DFT results

| compound | space group | theory | compression modulus [GPa] |
|---|---|---|---|
| Fe3Ge2 (iron germanide) | R-3m | GGA-PBEsol | 169 |
| NbMoAl2 | P4mm | GGA-PBEsol | 156 |